Simulation summary

HSE06+D3 run on InAlS₃ [Cmc2₁], nanosheet, 2 ML finished: mean nearest-neighbour (NN) spacing = 2.307 Å, thickness between the outermost atoms = 16.94 Å, mean interlayer spacing ⟨d⟩ = 9.812 Å
r2SCAN run on Mg2Pd5Al [Pbam], (100) surface, 5.4 Å film finished: mean nearest-neighbour (NN) spacing = 2.547 Å, height difference between the highest and lowest nuclei in the film = 4.453 Å, closest atom–atom distance = 2.481 Å
PBEsol run on B4CO4, (110) film, about 12 Å thick (on the ordered crystal's own axes), with S for the outermost O finished: mean nearest-neighbour (NN) spacing = 1.514 Å, thickness between the outermost atoms = 12.35 Å, distance from a substituted site to the nearest host atom in the film = 1.803 Å
r2SCAN run on ScAu₂Zn₂Ga(11-20) surface [P-3m1], d_slab = 8.9 Å finished: mean nearest-neighbour (NN) spacing = 2.700 Å, height difference between the highest and lowest nuclei in the film = 6.936 Å, closest atom–atom distance = 2.570 Å
PBEsol run on Ni₃Fe(11-20) surface [R-3m], d_slab = 3.7 Å finished: mean nearest-neighbour (NN) spacing = 2.333 Å, height difference between the highest and lowest nuclei in the film = 2.356 Å, closest atom–atom distance = 2.274 Å
PBEsol run on SrAl, thin film exposing the (10-10) face, approx. thickness 12 Å, Zn instead of the outermost Al finished: mean nearest-neighbour (NN) spacing = 2.916 Å, thickness between the outermost atoms = 9.868 Å, distance from a substituted site to the nearest host atom in the film = 2.398 Å
r2SCAN run on BaLa₅Sb₆(010) surface [C2/m], d_slab = 13.9 Å finished: mean nearest-neighbour (NN) spacing = 3.223 Å, height difference between the highest and lowest nuclei in the film = 12.10 Å, closest atom–atom distance = 3.143 Å
r2SCAN run on ScIrAl₂(001) surface [Cmcm], d_slab = 14.0 Å finished: mean nearest-neighbour (NN) spacing = 2.536 Å, height difference between the highest and lowest nuclei in the film = 13.11 Å, closest atom–atom distance = 2.429 Å